{"compound": "chlorine segregated at the Ru(0001)∥O-terminated α-quartz SiO2(0001) coincidence interface", "system": "solute coverage 1 atom per 0.82 nm², 13:4 coincidence cell, 13.9° rotation, SiO2 strained -0.9% and -0.9%", "method": "r2SCAN", "remark": "not checked against measurements; an idealized interface, with no sites tried inside the SiO2; a lower, rearranged form isn't counted; may depend strongly on the coverage; the fracture surfaces are metastable; the bare oxygen-rich face may have a lower form", "free-surface segregation energy of a solute from a substitutional site in bulk Ru to the Ru fracture surface (negative if bound) [eV]": -6.38}